An O atom (bonded to 1 In, 1 Ga and 1 Zn; 2.82 Å from the defect) at an O vacancy (charge 0; the missing O was bonded to 2 In and 1 Ga; nearest metals In at 1.4 Å, Ga at 1.7 Å, In at 2.2 Å, Ga at 3.7 Å and Ga at 3.7 Å) in InGaZnO₄ with an amorphous structure was studied in r2SCAN meta-GGA (remark: not checked against measurements; a learned potential made the glass; with the core hole its sign may differ), where its ΔEB(O 1s, initial state) with respect to the pristine-film O average equals -0.46 eV and its initial-state O 1s core-level binding energy shift relative to the same atom in the defect-free structure equals 0.08 eV.

An O atom (bonded to 4 In; 2.63 Å from the defect) at an O vacancy holding two H (charge 0; as two H on metals; the missing O was bonded to 4 In; nearest metals In at 2.1 Å, In at 2.2 Å, In at 2.3 Å, In at 2.3 Å and In at 3.4 Å) in amorphous mixed oxide of indium, gallium and zinc in the atomic proportions 10:1:1 was studied in r2SCAN meta-GGA (remark: not checked against measurements; a learned potential made the glass; with the core hole its sign may differ), where its ΔEB(O 1s, initial state) with respect to the pristine-film O average equals 0.12 eV and its initial-state O 1s core-level binding energy shift relative to the same atom in the defect-free structure equals 0.12 eV.